Calculated properties

formula	symmetry	system	theory	result
monoclinic ordered Ta0.6Nb0.4C	C2/m	+1% equibiaxial strain in (001)	PBEsol	mean atomic volume 11.1 A^3/atom
hexagonal WSnS4	P-6m2	-1.2% equibiaxial strain in (0001)	PBE+D3(BJ)	ΔE vs. the undeformed cell 4.618 meV per atom; avg. in-plane stress (+ = tension) -3.119 GPa
VWB4	P-6m2	-	PET-OMat-S (machine-learned potential)	elastic stiffness coefficient c44 219.6 GPa
hexagonal Ca3Ag3P2As	P-6	under uniaxial strain of -3% in the [1-100] direction, other dimensions fixed	PBEsol	calculated band gap 0.00 eV